CdHgBe2S4 (P3m1), (11-20) surface, 3.7 Å film by GGA-PBEsol -> surface energy σ 0.17 J/m^2
PtPd$_2$Ni$_3$Si$_3$ (Amm2), (010) facet, 21.0 Å slab by GGA-PBEsol -> surface energy σ 2.01 J/m^2
Co$_3$Ge$_2$ (P$\bar{6}$m2), (11$\bar{2}$0) facet, 7.8 Å slab by r²SCAN+rVV10 (remark: doubtful: it includes the strain energy of another functional's geometry) -> surface energy σ 1.76 J/m^2
Al$_5$PAs$_4$ (Imm2), (100) facet, 6.0 Å slab by r²SCAN (remark: doubtful: it includes the strain energy of another functional's geometry) -> surface energy σ 0.95 J/m^2
C49 TiSi$_2$ (Cmcm), (100) facet, 3.5 Å slab by r²SCAN (remark: doubtful: it includes the strain energy of another functional's geometry) -> surface energy σ 2.19 J/m^2
GaInAsSb (R3m), (11$\bar{2}$0) facet, 8.6 Å slab by PET-MAD-S 1.6+D3(BJ) (machine-learned potential) -> surface energy σ 0.68 J/m^2
Fe$_2$CoNi (P4/mmm), (110) facet, 5.1 Å slab by EAM (force field) -> surface energy σ 1.76 J/m^2
TiNbCN (P3m1), (11$\bar{2}$0) facet, 8.9 Å slab by vdW-DF-cx (remark: doubtful: it includes the strain energy of another functional's geometry) -> surface energy σ 2.98 J/m^2
CuAuSn (I4/mmm), (001) facet, 6.5 Å slab by MACE-MPA-0 (machine-learned potential) -> surface energy σ 0.50 J/m^2
bcc In, (110) facet, 8.1 Å slab by PET-OMat-S (machine-learned potential) -> surface energy σ 0.25 J/m^2; vs lab value: In (I4/mmm): mean surface energy 0.63 J/m² (generally measured just below melting point)
CdZnSeTe (R3m), (11-20) surface, 6.6 Å film by PET-OMAD-S (machine-learned potential) -> surface energy σ 0.34 J/m^2
AuCuSn$_8$ (C222), (010) facet, 17.7 Å slab by GGA-PBE -> surface energy σ 0.33 J/m^2
CrSb$_2$ (Pnnm), (010) facet, 13.8 Å slab by r²SCAN (remark: not the ground state; doubtful: it includes the strain energy of another functional's geometry) -> surface energy σ 0.81 J/m^2
FeB-type TiSi, (001) facet, 5.0 Å slab by GGA-PBE (remark: doubtful: it includes the strain energy of another functional's geometry) -> surface energy σ 2.35 J/m^2
SnO2 (P3121), (10-10) surface, 7.6 Å film by SevenNet-l3i5 (machine-learned potential) -> surface energy σ 0.70 J/m^2
Ga$_4$PAsSb$_2$ (Cm), (010) facet, 6.2 Å slab by PET-OMat-S (machine-learned potential) -> surface energy σ 0.51 J/m^2